{"formula": "Ag5In3", "sg": "Cmmm", "case": "substitutional Pt impurity at the Ag site (site 1 of 3), on 1 of 20 sublattice sites", "xc": "r²SCAN", "mean density of states in a window of roughly ±0.4 eV centred on EF [states/eV per atom]": 0.308}